According to HSE12, the (110) face of orthorhombic CuAuLa2 [Pmn2_1] (7.9 Å thin film) has a calculated E_gap of 0.00 eV. At the DFT (r2SCAN) level, substitutional Cl on the O site (Cl_O) (site 1 of 4) in monoclinic TaLa2KO6 [C2/m] (site fraction 1/24) shows a total magnetization of the cell of 1 Bohr magnetons and a largest local magnetic moment (spin contribution) of 0.058 Bohr magnetons.